Simulation summary

Crystal & Space group & System & Functional & Remark & Result & lab value \\
\hline
HfCuPb & P6$_3$/mmc, #194 & - & HSE06 & - & volume 19.2 Å³ per atom & - \\
CaGa$_2$ & P6/mmm, #191 & - & HSE06 & doubtful: it relaxed to a cell whose proportions differ from the given one's by over 8% & calculated band gap 0.00 eV & - \\
ordered PbZnS$_{1.5}$Te$_{0.5}$ & Amm2, #38 & - & HSE06 & - & electron effective mass 0.45 electron masses & - \\
B2 SrO & - & under an applied pressure of 15 GPa & LDA & - & electron effective mass 0.44 electron masses & SrO (Fm-3m) at ambient pressure: electron mass = 0.77 m_e (polaron, Hall mobility) \\